Simulation summary

DFT (PBEsol) predicts that the (110) GeSiO4 surface (C2221) (5.0 Å slab) has a surface energy σ of 0.6 J/m^2.
DFT (PBEsol) gives a neutral Ge interstitial in PbSiGe2 (P-4m2) (32-atom cell, from the pure elements) (remark: doubtful: the cells may differ in a second way, such as a distortion that only some of them made, so their differences needn't come from the stated change) an energy of formation of 1.3 eV.
PBE+D3(BJ) predicts that WMo2ReS8 (Pm) has a mean interlayer spacing ⟨d⟩ of 6.008 Å.
r2SCAN meta-GGA gives a (110) film of CuZnO2 (about 8 Å thick ({110} on the underlying tetragonal axes), with Pb for the outermost Cu) an EA of 4.4 eV.
DFT (PBEsol) predicts that the (001) Pb2SeTe surface (P-1) (7.3 Å slab) has an ionization potential of 4.2 eV.
optB88-vdW gives a sheet of MoSeTe (P3m1) (1 layer) (remark: doubtful: it includes the strain energy of another functional's geometry) a ΔH_f of -0.3 eV atom⁻¹.
DFT (PBEsol) predicts that a (100)-oriented surface of Li2CaSiO4 (lithium calcium orthosilicate) (I-42m) (7.5 Å slab) has an EA of 3.2 eV.
DFT (PBE) predicts that the (11-20) HgTiN2 surface (P3m1) (6.9 Å slab) has a mean nearest-neighbor separation of 1.916 Å, a film thickness t from the outermost nuclear positions of 5.468 Å and a minimum interatomic distance of 1.752 Å.
DFT (PBE) gives a free-standing 2D crystal of CdI2-type stannic selenide (4-layer slab) an EA of 5.1 eV. When SnSe2 (P-3m1) is measured, the electron affinity is 5.18 eV (n-type).
PET-MAD-S 1.6 (machine-learned potential) gives WGeSi (P4/nmm) a volume per atom of 14 A^3/atom.
HSE06 hybrid DFT predicts that a lanthanum substitutional on barium (site 1 of 2) in 6H-perovskite NaBa3Ru2O9 (site fraction 1/6) (remark: not the ground state) has a calculated energy of the lowest unoccupied state relative to the highest occupied state of 0.129 eV, a total magnetic moment per cell of 9 Bohr magnetons and a max. atomic spin moment m_s of 1.383 Bohr magnetons.
CHGNet 0.3.0 (machine-learned potential) predicts that AgCu7PbN3 (Cm) (far configuration) (remark: doubtful: the cells may differ in a second way, such as a distortion that only some of them made, so their differences needn't come from the stated change) has a binding energy E_b of the defect pair (negative for attraction) of -0.504 eV.
DFT (PBE) predicts that a silicon substitutional on phosphorus (site 2 of 2) in Al4P2AsSb (Pm) (doped with 25% silicon) has a lattice parameter a of 7.122 Å, a b-axis lattice constant of 4.029 Å, a c of 7.165 Å, an average bond length at the dopant site (4 nearest neighbors) of 2.447 Å and a relative change in volume per atom of 1.132 %.
PBE+D3(BJ) gives As substituting for Ge in Si3C2Ge (P3m1) (1 in 4) (remark: doubtful) an energy of substitution of 1.3 eV.
DFT (PBEsol) gives Sc2AlGaO6 (R3) (remark: doubtful: it includes the strain energy of another functional's geometry) a mixing enthalpy with respect to R-3 ScAlO3 and R-3 ScGaO3 of 1.070 meV atom⁻¹.
revPBE gives the (110) rocksalt scandium(III) nitride surface (9.5 Å slab) an EA of 2.4 eV.
PBE+D3(BJ) predicts that In2Ga2SSe3 (P3m1) ((0001) biaxial strain, ε_∥ = -0.5%) has a calculated largest eigenvalue gap in the neighborhood of the Fermi level of 0.573 eV and a calculated energy of the lowest unoccupied state relative to the highest occupied state of 0.573 eV.
DFT (PBE) predicts that a neutral vacant calcium site in CaHfNi2C2 (P-4m2) (relative to the pure elements, supercell of 24 atoms) (remark: doubtful: it includes the strain energy of another functional's geometry) has an energy of formation of 3.6 eV.
DFT (PBE) gives the (010) CoPdSi2 surface (P21/m) (8.2 Å slab) an E_vac − E_F of 4.6 eV.
DFT (PBEsol) gives Ba2SrHf3O9 (Cmmm) a volume per atom of 14 A^3/atom.
DFT (PBEsol) gives W substituting for Mo in wolframite-type MnMoO4 (P2/c) (1 in 4) a lattice parameter a of 4.662 Å, a b-axis lattice constant of 5.643 Å, a c of 4.938 Å, an average bond length at the dopant site (6 nearest neighbors) of 1.946 Å and a relative change in volume per atom of 0.764 %.
DFT (PBE) gives a boron substitutional on carbon in GeSi4C (Cm) (site fraction 1/6) a DOS near E_F (about ±0.4 eV) of 0.083 states/eV per atom.
PW91 predicts that the (11-20) Zn2SeTe surface (R3m) (6.3 Å slab) has an EA of 3.8 eV.
r2SCAN meta-GGA gives neutral oxygen at an interstitial site in C15 HfW2 (24-atom supercell) a DOS near E_F (about ±0.4 eV) of 0.417 states/eV per atom.